Y2Pd5Ag (space group I4/mmm); r2SCAN; lattice constant a: 5.893 Å; c lattice constant: 8.036 Å
Ge2Sb4Se3Te5 (space group Cm), iodine atom occupying a selenium lattice site (I_Se) (next to 3 Sb), substitution level 1/9; r2SCAN+rVV10; lattice constant a: 7.265 Å; cell length b: 4.187 Å; c lattice constant: 27.48 Å; mean dopant–neighbour distance over the 3 closest atoms: 3.187 Å; ΔV_atom/V_atom: 2.152 %
U4Te3O4 (space group I4/mmm), nitrogen atom occupying an oxygen lattice site (N_O), 12.5% N doping; PBEsol; lattice constant a: 3.915 Å; c lattice constant: 27.03 Å; mean dopant–neighbour distance over the 4 closest atoms: 2.257 Å; ΔV_atom/V_atom: -0.282 %
Zr3TaSi2 (space group Fmm2), tungsten atom occupying a tantalum lattice site (W_Ta), substitution level 1/6; r2SCAN; lattice constant a: 5.241 Å; cell length b: 9.020 Å; c lattice constant: 9.270 Å; mean dopant–neighbour distance over the 15 closest atoms: 3.134 Å; ΔV_atom/V_atom: -0.564 %